Simulation summary

Within HISS, the (001) surface of chromium rhodium telluride (CrRh$_{2}$Te$_{4}$) (No. 12) (17.8 Å film) is found to have a calculated electronic band gap of 0.00 eV. the intermetallic Ba$_{4}$Sr$_{4}$Ca$_{5}$ (100) surface (No. 87) (22.2 Å film) was studied in vdW-DF2 (remark: doubtful: it includes the strain energy of another functional's geometry), where its γ$_{surf}$ equals 0.33 J m⁻². IrGa4Al (I4/mcm) was studied in r2SCAN meta-GGA, where its electronic DOS in a window of about ±0.4 eV centered on the Fermi energy equals 0.349 states/eV per atom. Within DFT (PBEsol), magnesium beryllium selenide (MgBeSe$_{2}$) (No. 122) is found to have an average electron effective mass of 0.38 mₑ. Within r2SCAN meta-GGA, ordered Ti$_{0.5}$Hf$_{0.5}$Pd$_{3}$ (No. 123) is found to have a cell length a of 3.940 Å, a unit-cell edge length c of 7.876 Å, a calculated density of 11.75 g/cc, an average nearest-neighbor distance ⟨d$_{NN}$⟩ of 2.765 Å and an average distance from Ti to its 12 nearest neighbors of 2.767 Å. The neutral Ca self-interstitial (Ca$_\text{i}$) in calcium platinum phosphide (CaPt$_{3}$P) (No. 107) (25-atom cell) was studied in HSE06 hybrid DFT, where its electronic DOS in a window of about ±0.4 eV centered on the Fermi energy equals 0.284 states/eV per atom. Ge substituting for Au in AuIn2 (Fm-3m) (1 in 8) was studied in SOGGA (remark: doubtful: it includes the strain energy of another functional's geometry), where its energy of substitution equals 1.10 eV. Within DFT (PBEsol), a neutral S-site vacancy (V$_\text{S}$) (site 3 of 3) in HgS$_{3}$TeZn$_{3}$ (No. 160) (32-atom cell) (remark: doubtful: the moment doesn't fit the electron count, so bands are partly filled on this k-mesh) is found to have a total spin moment per cell of 0.894 μ_B and a highest spin magnetic moment among all atomic sites of 0.111 μ_B. Within DFT-LDA, the (11-20) surface of magnesium bismuth oxide (MgBiO$_{3}$) (No. 148) (5.6 Å film) is found to have an E$_{vac}$ − E$_{CBM}$ of 5.21 eV. the Ba$_{4}$Br$_{4}$Ge (010) surface (No. 12) (9.5 Å film) was studied in HISS+SOC, where its E$_{vac}$ − E$_{CBM}$ equals 1.78 eV. Within DFT (PBEsol), the (001) surface of Fe5Ni6Ge (Immm) (10.5 Å film) is found to have a work function φ of 4.73 eV. A N-for-Se substitution (N$_\text{Se}$) (site 1 of 7) in SSe$_{7}$Sn$_{3}$Zr (No. 1) (1 in 14) was studied in DFT-LDA, where its calculated occupied-unoccupied gap equals 0.000 eV. A neutral Se-site vacancy (V$_\text{Se}$) in indium selenide (In$_{2}$Se) (No. 194) (24-atom cell) was studied in optB88-vdW, where its electronic DOS in a window of about ±0.4 eV centered on the Fermi energy equals 0.336 states/eV per atom. Within r2SCAN meta-GGA, a neutral vanadium-site vacancy (v$_\text{V}$) (site 4 of 5) in intermetallic V$_{11}$Mo (No. 71) (24-atom cell, Mo-rich) is found to have an E$_{f}$ of 3.03 eV. intermetallic MgSc$_{2}$Al$_{9}$ (No. 123) was studied in r2SCAN+D3(BJ)-ATM, where its electronic DOS in a window of about ±0.4 eV centered on the Fermi energy equals 0.346 states/eV per atom. Within optB88-vdW, the intermetallic Sc$_{3}$RhGa$_{2}$ (110) surface (No. 123) (4.6 Å film) is found to have an electronic DOS in a window of about ±0.2 eV centered on the Fermi energy of 1.152 states/eV per atom. Within BEEF-vdW, ordered In$_{0.125}$Ga$_{0.875}$Sb (No. 25) is found to have a calculated occupied-unoccupied gap of 0.021 eV. Within HISS, a neutral Ca-site vacancy (V$_\text{Ca}$) (12-fold site) in intermetallic Ca$_{3}$Ag$_{2}$Al$_{9}$ (No. 12) (28-atom cell) is found to have an electronic DOS in a window of about ±0.4 eV centered on the Fermi energy of 0.228 states/eV per atom. Within TASK, Cd$_{8}$S$_{4}$SeTe$_{3}$ (No. 6) is found to have a calculated largest energy gap near the Fermi level of 1.476 eV and a calculated occupied-unoccupied gap of 1.476 eV. A 2D form of Bi$_{2}$SSb$_{2}$Te$_{5}$ (No. 8) (2 layers) was studied in DFT-LDA (remark: doubtful), where its harmonic average of the effective mass of holes over crystal directions equals 0.224 mₑ. A neutral Ni-site vacancy (V$_\text{Ni}$) (site 1 of 3) in yttrium nickel zinc arsenide (Y$_{2}$Ni$_{4}$ZnAs$_{3}$) (No. 115) (30-atom cell) was studied in HSE06 hybrid DFT, where its electronic DOS in a window of about ±0.4 eV centered on the Fermi energy equals 0.357 states/eV per atom. The (001) surface of vanadium niobium oxide (VNbO$_{4}$) (No. 12) (6.2 Å film) was studied in AM05, where its electronic DOS in a window of about ±0.2 eV centered on the Fermi energy equals 0.529 states/eV per atom, its spin polarization near the Fermi level equals 99.95 % and its highest spin magnetic moment among all atomic sites equals 1.801 μ_B. Within HSE06 hybrid DFT, the (100) surface of CoSi (Pnma) (5.3 Å film) is found to have a calculated electronic band gap of 0.00 eV. Within r2SCAN+SOC, a neutral Sr-site vacancy (V$_\text{Sr}$) in intermetallic Sr$_{2}$AuBi (No. 123) (32-atom cell, from the pure elements) (remark: doubtful: it includes the strain energy of another functional's geometry) is found to have an E$_{f}$ of 2.25 eV.